Calculated properties

Crystal & Symmetry & Theory & Mean bond length between the Ti site and its 8 nearest neighbours [Å] \\
\hline
TiPt2Se4Te2 & Cm & r2SCAN+D3(BJ) & 2.786 \\
TiTaO$_4$ & P2$_1$/c & r2SCAN & 2.316 \\